Task: estimate the PBEsol on HSE06 geometries result for a C-on-Si antisite complexed with a C-on-Si antisite in 4H-CSi (4H polytype, charge +1, spin 1/2, on the quasi-cubic site of Si and the quasi-cubic site of Si, about C1 symmetry, nucleus: Si with 4 C at 1.88 to 1.92 Å, 4.29 Å from the atom with the most spin) (remark: the isotropic part lacks core polarization).
Answer: A_iso(²⁹Si) -18.9 MHz and axial spin-dipolar term b of the ²⁹Si A-tensor (A∥ = a_iso + 2b) -2.85 MHz